1. triclinic VNi$_{7}$La$_{16}$O$_{24}$F$_{16}$ (No. 1): r²SCAN+U computed minimum direct energy gap 1.40 eV, computed fundamental gap including spin–orbit effects 1.20 eV
2. KC3ON4H (C2/c), no spin: r²SCAN volume 12 Å3/atom
3. orthorhombic AlMo$_{2}$B$_{2}$ (No. 59): r²SCAN volume 11 Å3/atom
4. (N2O)(CF4)2(PF5)5 (Cm): r²SCAN ion-clamped dielectric constant (r²SCAN) 1.74